DFT results

According to HSE06 hybrid DFT, a Pt dopant on a Ga site (Pt_Ga) in GaP (charge -2, spin 1/2, about Cs symmetry, nucleus: P with 1 Pt at 2.32 Å and 3 Ga at 2.33 to 2.34 Å, 2.32 Å from the atom with the most spin) (remark: the isotropic part lacks core polarization) has an isotropic ³¹P hyperfine coupling a of 437 MHz and an axial ³¹P hyperfine coupling b (A∥ = a + 2b) of 53.4 MHz. According to r²SCAN on HSE06 geometries, a pair made of a vacancy on the In sublattice and a S dopant on a P site (V_In–S_P) in InP (charge 0, spin 1, about Cs symmetry, nucleus: P with 3 In at 2.52 to 2.53 Å, 3.99 Å from the atom with the most spin) (remark: the ground state is unsure; the isotropic part lacks core polarization) has an isotropic ³¹P hyperfine coupling a of 132 MHz and an axial ³¹P hyperfine coupling b (A∥ = a + 2b) of 11.6 MHz.